First-principles data

## a-Sr2Y2O5–GaN interface
r2SCAN with hybrid band edges results
remark: a learned potential made the glass
hole barrier: 0.497 eV

## Au(001) on Pd-ended PdCoO2(0001) (delafossite structure)
r2SCAN+rVV10 results
work of separation: 3.48 J/m²
work of adhesion (at most twice the metal's surface energy): 2.79 J/m²
contact angle: 0 degrees
spacing: 2.23 Å

## InGaSb2 (100) (P-4m2) [zincblende (110)] with a ScAlN2 (100) (Pmc21) [wurtzite (11-20)] overlayer
r2SCAN+rVV10 results
work of separation: 0.83 J/m²
shortest distance across: 1.91 Å
interface dipole: -0.18 eV

## Sn in place of Ga at the interface of Pd(001) on GaAs(001), 1.56×10¹⁴ per cm²
hybrid DFT (HSE06) results
remark: the reference site may not be converged; a lone dopant may differ; an idealized interface; the same calculation in r2SCAN failed its lab check on Si and Ge
segregation energy (from the interior of GaAs): -1.34 eV

## Pm-3m BaMoO3(100) on P63/mmc LiO(10-12)
r2SCAN+rVV10 results
shortest distance across: 1.75 Å
interface dipole: -0.94 eV

## amorphous SiO2/predominantly crystalline HfO2 with an oxide layer of 75% cesium and 25% gallium
r2SCAN with HSE06's opening results
remark: a learned potential made the glass
theoretical slab gap: 3.996 eV

## interface between Hf3In and a-ZrO2
DFT (r2SCAN) results
remark: a learned potential made the glass; this method failed a lab check: effective work function on HfO₂
effective work function: 3.641 eV

## Cd (0001)–corundum-type Al2O3 (0001) interface
r2SCAN+rVV10 with HSE06 band edges results
electron barrier: 4.72 eV

## TiO2 (112) (I41/amd) with a Cu (100) (Fm-3m) overlayer
r2SCAN+rVV10 results
remark: this method failed a lab check: work of separation
work of separation: 0.83 J/m²

## Pmn21 Cu2MgSiSe4(010) on P63mc ZnS(10-10) [4H polytype]
r2SCAN+rVV10 with HSE06 band edges results
valence offset (film less substrate): 0.97 eV
conduction offset (film less substrate): -0.35 eV

## W (110) (Im-3m) with a MgF2 (100) (P42/mnm) overlayer
r2SCAN+rVV10 results
remark: this method missed its lab check
static permittivity of the film along the normal: 5.37

## Ge (110) (Fd-3m) on AlP (110) (F-43m)
r2SCAN+rVV10 with dielectric-dependent hybrid r2SCAN band edges results
valence offset (film less substrate): 2.01 eV

## AlGaAs2 (001)/WSi2 interface
DFT (r2SCAN) results
interface energy: 2.33 J/m²

## Na2HgO2 (001) (I4/mmm) with a SrZn2P2 (0001) (P-3m1) overlayer
r2SCAN+rVV10 results
work of separation: 0.62 J/m²
shortest distance across: 2.12 Å
interface dipole: 2.33 eV

## ZrSiO4 (110) (I41/amd) on CdZnTe2 (112) (P-4m2) [zincblende (110)]
r2SCAN+rVV10 with HSE06 band edges results
valence offset (film less substrate): -3.54 eV
conduction offset (film less substrate): 1.42 eV

## BeAu on AlGaSb2(001)
r2SCAN with HSE06 band edges results
remark: this method failed its lab check
electron barrier: 0.54 eV
hole barrier: 0.31 eV